{"compound": "CoSi₂", "space_group": "Fm3̄m", "system": "cleavage on the (100) plane, fluorite-type structure, with a stepped cut in a cell of 5.31 × 5.31 Å", "method": "RPBE on rescaled r2SCAN geometries", "remark": "not checked against measurements; may be of another magnetic state", "relaxed work of separation W_sep for the lowest-energy structure found with r2SCAN (both surfaces combined) [J/m²]": 4.04}
{"compound": "MgF2", "space_group": "P42/mnm", "system": "cleavage on the (100) plane, rutile-type structure, cut between atomic planes 0.49 Å apart, with F outermost on both sides", "method": "r2SCAN meta-GGA", "remark": "not checked against measurements", "relaxed work of separation W_sep in the 1×1 surface cell (both surfaces combined) [J/m²]": 1.796, "rigid W_sep (both faces together, unrelaxed) [J/m²]": 2.23, "theoretical cohesive strength for rigid-block separation [GPa]": 16.7, "opening δ at σ_max [Å]": 0.49, "unrelaxed work of separation per bond broken [eV]": 0.97}
{"compound": "Al", "space_group": "Fm3̄m", "system": "cleavage on the (311) plane, cut between atomic planes 1.20 Å apart", "method": "PBEsol on rescaled r2SCAN geometries", "remark": "not checked against measurements", "relaxed work of separation W_sep in the 1×1 surface cell (both surfaces combined) [J/m²]": 2.29, "rigid W_sep (both faces together, unrelaxed) [J/m²]": 2.34, "maximum traction under rigid separation (estimated at the r2SCAN peak-traction opening) [GPa]": 13.0}
{"compound": "ZrN", "space_group": "Fm3̄m", "system": "cleavage on the (100) plane, cut between atomic planes 2.29 Å apart, with Zr and N outermost on both sides", "method": "r2SCAN+rVV10 on r2SCAN geometries", "remark": "not checked against measurements", "relaxed work of separation W_sep in the 1×1 surface cell (both surfaces combined) [J/m²]": 3.74, "rigid W_sep (both faces together, unrelaxed) [J/m²]": 4.16, "maximum traction under rigid separation (estimated at the r2SCAN peak-traction opening) [GPa]": 31.0}
{"compound": "CdTe", "space_group": "F-43m", "system": "cleavage on the (111) plane, with a stepped cut in a cell of 9.27 × 9.27 Å at 60°", "method": "PBEsol on rescaled r2SCAN geometries", "remark": "not checked against measurements; may be of another magnetic state; may depend on the slab's thickness", "relaxed work of separation W_sep for the lowest-energy structure found with r2SCAN (both surfaces combined) [J/m²]": 0.748}
{"compound": "Mo", "space_group": "Im3̄m", "system": "cleavage on the (310) plane, cut between atomic planes 1.00 Å apart", "method": "r2SCAN meta-GGA", "remark": "not checked against measurements; r2SCAN probably overstates the clean faces' magnetism", "relaxed work of separation W_sep in the 1×1 surface cell (both surfaces combined) [J/m²]": 6.73, "rigid W_sep (both faces together, unrelaxed) [J/m²]": 7.41, "theoretical cohesive strength for rigid-block separation [GPa]": 41.2, "opening δ at σ_max [Å]": 0.6, "unrelaxed work of separation per bond broken [eV]": 0.73}
{"compound": "Ru", "space_group": "P63/mmc", "system": "cleavage through a sheet of interstitial H in the (0001) plane, 3.95 H per nm² or 1 per 4 primitive cells of the plane, neutral cell, cut between atomic planes 2.13 Å apart", "method": "PBEsol on rescaled r2SCAN geometries", "remark": "not checked against measurements", "relaxed W_sep (total for the two surfaces) [J/m²]": 5.51}
{"compound": "C54 TiSi2(001) / about 10 Å of melt-quenched TaN / C54 TiSi2(001) junction", "system": "mean of 3 small samples, listed from the bottom up, close-packed rows parallel, with a the shortest axis and c the longest", "method": "r2SCAN meta-GGA", "remark": "this method missed its lab check; a learned potential made the glass; the parted faces rebuild; it has moments that may be an artifact", "relaxed W_sep at the weakest rigid cut [J/m²]": 2.97}
{"compound": "Si", "space_group": "Fd-3m", "system": "cleavage on the (111) plane, cut between atomic planes 2.36 Å apart, reconstructed in a cell of 3.85 × 6.66 Å", "method": "HSE06 on r2SCAN geometries", "remark": "not checked against measurements", "relaxed work of separation W_sep for the lowest-energy structure found with r2SCAN (both surfaces combined) [J/m²]": 2.98}
{"compound": "Cu", "space_group": "Fm3̄m", "system": "cleavage through a sheet of Se on Cu sites in the (111) plane, 4.52 Se per nm² or 1 per 4 primitive cells of the plane, neutral cell, cut between atomic planes 2.06 Å apart", "method": "r2SCAN+rVV10 on r2SCAN geometries", "remark": "not checked against measurements", "relaxed W_sep (total for the two surfaces) [J/m²]": 2.31}
{"compound": "Co", "space_group": "P63/mmc", "system": "cleavage through a sheet of interstitial H in the (0001) plane, 4.78 H per nm² or 1 per 4 primitive cells of the plane, neutral cell, cut between atomic planes 1.98 Å apart", "method": "GGA-PBEsol", "remark": "not checked against measurements", "relaxed W_sep (total for the two surfaces) [J/m²]": 4.59}
{"compound": "TaN", "space_group": "P6̄m2", "system": "cleavage on the (11-22) plane, WC-type structure, cut between atomic planes 1.03 Å apart, with Ta and N outermost on both sides", "method": "r2SCAN meta-GGA", "remark": "not checked against measurements", "relaxed work of separation W_sep in the 1×1 surface cell (both surfaces combined) [J/m²]": 6.75, "rigid W_sep (both faces together, unrelaxed) [J/m²]": 7.53, "theoretical cohesive strength for rigid-block separation [GPa]": 60.0, "opening δ at σ_max [Å]": 0.51, "unrelaxed work of separation per bond broken [eV]": 1.64}
{"compound": "TaC", "space_group": "Fm-3m", "system": "cleavage on the (111) plane, with a stepped cut in a cell of 6.31 × 6.31 Å at 60°", "method": "r2SCAN meta-GGA", "remark": "not checked against measurements", "relaxed work of separation W_sep for the lowest-energy structure found with r2SCAN (both surfaces combined) [J/m²]": 6.37}
{"compound": "IrAl", "space_group": "Pm3̄m", "system": "cleavage on the (110) plane, cut between atomic planes 2.12 Å apart, with Ir and Al outermost on both sides", "method": "r2SCAN+rVV10 on r2SCAN geometries", "remark": "not checked against measurements", "relaxed work of separation W_sep in the 1×1 surface cell (both surfaces combined) [J/m²]": 4.55, "rigid W_sep (both faces together, unrelaxed) [J/m²]": 5.05, "maximum traction under rigid separation (estimated at the r2SCAN peak-traction opening) [GPa]": 34.6}
{"compound": "TiN", "space_group": "Fm3̄m", "system": "cleavage on the (111) plane, cut between atomic planes 1.22 Å apart, with N outermost on one side and Ti on the other", "method": "r2SCAN+rVV10 on r2SCAN geometries", "remark": "not checked against measurements; r2SCAN probably overstates the clean faces' magnetism", "relaxed work of separation W_sep in the 1×1 surface cell (both surfaces combined) [J/m²]": 7.72, "rigid W_sep (both faces together, unrelaxed) [J/m²]": 11.16, "maximum traction under rigid separation (estimated at the r2SCAN peak-traction opening) [GPa]": 69.4}
{"compound": "NiAl", "space_group": "Pm3̄m", "system": "cleavage on the (110) plane, cut between atomic planes 2.02 Å apart, with Ni and Al outermost on both sides", "method": "RPBE on rescaled r2SCAN geometries", "remark": "not checked against measurements", "relaxed work of separation W_sep in the 1×1 surface cell (both surfaces combined) [J/m²]": 2.88, "rigid W_sep (both faces together, unrelaxed) [J/m²]": 2.99, "maximum traction under rigid separation (estimated at the r2SCAN peak-traction opening) [GPa]": 22.7}
{"compound": "FeAl", "space_group": "Pm-3m", "system": "cleavage on the (110) plane, cut between atomic planes 2.01 Å apart, with Fe and Al outermost on both sides", "method": "PBEsol on rescaled r2SCAN geometries", "remark": "not checked against measurements", "relaxed work of separation W_sep in the 1×1 surface cell (both surfaces combined) [J/m²]": 4.86, "rigid W_sep (both faces together, unrelaxed) [J/m²]": 5.33, "maximum traction under rigid separation (estimated at the r2SCAN peak-traction opening) [GPa]": 36.7}
{"compound": "Be", "space_group": "P63/mmc", "system": "cleavage on the (11-20) plane, cut between atomic planes 1.13 Å apart", "method": "r2SCAN+rVV10 on r2SCAN geometries", "remark": "not checked against measurements", "relaxed work of separation W_sep in the 1×1 surface cell (both surfaces combined) [J/m²]": 4.73, "rigid W_sep (both faces together, unrelaxed) [J/m²]": 4.86, "maximum traction under rigid separation (estimated at the r2SCAN peak-traction opening) [GPa]": 35.5}
{"compound": "ZnS", "space_group": "F4̄3m", "system": "cleavage on the (111) plane, with a stepped cut in a cell of 7.63 × 7.63 Å at 60°", "method": "r2SCAN meta-GGA", "remark": "not checked against measurements; may depend on the slab's thickness", "relaxed work of separation W_sep for the lowest-energy structure found with r2SCAN (both surfaces combined) [J/m²]": 1.547}
{"compound": "MgO", "space_group": "Fm3̄m", "system": "cleavage on the (210) plane, cut between atomic planes 0.94 Å apart, with Mg and O outermost on both sides", "method": "HSE06 on r2SCAN geometries", "remark": "not checked against measurements", "relaxed work of separation W_sep in the 1×1 surface cell (both surfaces combined) [J/m²]": 3.47}
{"compound": "PtAl₂", "space_group": "Fm3̄m", "system": "cleavage on the (111) plane, fluorite-type structure, cut between atomic planes 1.70 Å apart, with Al outermost on both sides", "method": "r2SCAN+rVV10 on r2SCAN geometries", "remark": "not checked against measurements", "relaxed work of separation W_sep in the 1×1 surface cell (both surfaces combined) [J/m²]": 2.93, "rigid W_sep (both faces together, unrelaxed) [J/m²]": 3.17, "maximum traction under rigid separation (estimated at the r2SCAN peak-traction opening) [GPa]": 19.4}
{"compound": "NaCl", "space_group": "Fm3̄m", "system": "cleavage on the (211) plane, with a stepped cut in a cell of 7.92 × 9.69 Å", "method": "r2SCAN+rVV10 on r2SCAN geometries", "remark": "not checked against measurements", "relaxed work of separation W_sep for the lowest-energy structure found with r2SCAN (both surfaces combined) [J/m²]": 1.087}
{"compound": "In", "space_group": "I4/mmm", "system": "cleavage on the (110) plane, body-centred tetragonal structure, cut between atomic planes 2.28 Å apart", "method": "RPBE on rescaled r2SCAN geometries", "remark": "not checked against measurements; in r2SCAN the structure is unstable, or nearly so, even before it's strained", "relaxed work of separation W_sep in the 1×1 surface cell (both surfaces combined) [J/m²]": 0.549, "rigid W_sep (both faces together, unrelaxed) [J/m²]": 0.554, "maximum traction under rigid separation (estimated at the r2SCAN peak-traction opening) [GPa]": 3.48}
{"compound": "RuSi", "space_group": "Pm3̄m", "system": "cleavage on the (110) plane, cut between atomic planes 2.06 Å apart, with Ru and Si outermost on both sides", "method": "r2SCAN+rVV10 on r2SCAN geometries", "remark": "not checked against measurements", "relaxed work of separation W_sep in the 1×1 surface cell (both surfaces combined) [J/m²]": 4.01, "rigid W_sep (both faces together, unrelaxed) [J/m²]": 4.36, "maximum traction under rigid separation (estimated at the r2SCAN peak-traction opening) [GPa]": 32.6}